{"compound": "P63mc phase of ZnO incorporating 2.6×10²¹ I atoms per cm³ in place of 6.25% of its O atoms", "system": "periodic array of neutral dopants, at the undoped r2SCAN lattice, no spin-orbit coupling", "method": "r2SCAN", "remark": "not checked against measurements", "number of free electrons per dopant": 1}
{"compound": "germanium (space group Fd-3m) substitutionally doped with antimony to 8.1×10²⁰ atoms/cm³ (1.85 atomic percent)", "system": "periodic array of neutral dopants, at the undoped r2SCAN lattice, no spin-orbit coupling, conduction band edge taken at L", "method": "LAK on r2SCAN geometries", "remark": "not checked against measurements", "number of free electrons per dopant": 1}
{"compound": "germanium (space group Fd-3m) substitutionally doped with tellurium to 8.1×10²⁰ atoms/cm³ (1.85 atomic percent)", "system": "periodic array of neutral dopants, at the undoped r2SCAN lattice, no spin-orbit coupling, conduction band edge taken at L", "method": "LAK on r2SCAN geometries", "remark": "not checked against measurements", "number of free electrons per dopant": 2}
{"compound": "C2/m β-Ga2O3 with 2.5% Nb substitution on the Ga sublattice (9.5×10²⁰ dopants/cm³)", "system": "periodic array of neutral dopants, site beside 6 O, at the undoped r2SCAN lattice, site symmetry m, no spin-orbit coupling", "method": "LAK on r2SCAN geometries", "remark": "not checked against measurements; one dopant per cell can't show mixed charge states; dopant states pin the Fermi level, so the carrier count is an estimate", "number of free electrons per dopant": 0.48}
{"compound": "Ti-doped InGaZnO4 (R3m, 4% of Ga sites, 4.9×10²⁰ cm⁻³)", "system": "crystal with Ga and Zn in separate layers, periodic array of neutral dopants, at the undoped r2SCAN lattice, no spin-orbit coupling", "method": "LAK on r2SCAN geometries", "remark": "not checked against measurements", "number of free electrons per dopant": 1}
{"compound": "Si-doped InGaZnO4 (R3m, 4% of In sites, 4.9×10²⁰ cm⁻³)", "system": "crystal with Ga and Zn in separate layers, periodic array of neutral dopants, at the undoped r2SCAN lattice, no spin-orbit coupling", "method": "TASK on r2SCAN geometries", "remark": "not checked against measurements", "number of free electrons per dopant": 1}
{"compound": "Bi-substituted 3C-SiC (F-43m) at a doping level of 3.0×10²¹ atoms/cm³ (6.25% of C lattice positions)", "system": "periodic array of neutral dopants, at the undoped r2SCAN lattice, no spin-orbit coupling", "method": "r2SCAN", "remark": "not checked against measurements; one dopant per cell can't show mixed charge states", "number of free electrons per dopant": 1}
{"compound": "InGaZnO4:Ge (R3m, 25% substitution on the Ga site, [Ge] = 3.1×10²¹ cm⁻³)", "system": "crystal with Ga and Zn in separate layers, periodic array of neutral dopants, at the undoped r2SCAN lattice, no spin-orbit coupling", "method": "r2SCAN", "remark": "not checked against measurements", "number of free electrons per dopant": 1}
{"compound": "GaN (space group P6_3mc) doped with 9.2×10²⁰ cm⁻³ of S replacing 2.08% of the N atoms", "system": "periodic array of neutral dopants, at the undoped r2SCAN lattice, no spin-orbit coupling", "method": "HSE06 on r2SCAN geometries", "remark": "not checked against measurements", "number of free electrons per dopant": 1, "calculated band gap of the undoped host [eV]": 3.197}
{"compound": "SnO2 (P42/mnm) doped on the O site at an atomic ratio H/(H + O) = 1.04% (5.7×10²⁰ cm⁻³)", "system": "periodic array of neutral dopants, at the undoped r2SCAN lattice, no spin-orbit coupling", "method": "TASK on r2SCAN geometries", "remark": "not checked against measurements", "number of free electrons per dopant": 1}
{"compound": "InGaZnO4:Hf (R3m, 25% substitution on the Zn site, [Hf] = 3.1×10²¹ cm⁻³)", "system": "crystal with Ga and Zn in separate layers, periodic array of neutral dopants, at the undoped r2SCAN lattice, no spin-orbit coupling", "method": "LAK on r2SCAN geometries", "remark": "not checked against measurements", "number of free electrons per dopant": 2}
{"compound": "germanium (space group Fd-3m) substitutionally doped with bismuth to 8.1×10²⁰ atoms/cm³ (1.85 atomic percent)", "system": "periodic array of neutral dopants, at the undoped r2SCAN lattice, no spin-orbit coupling, conduction band edge taken at L", "method": "TASK on r2SCAN geometries", "remark": "not checked against measurements", "number of free electrons per dopant": 1}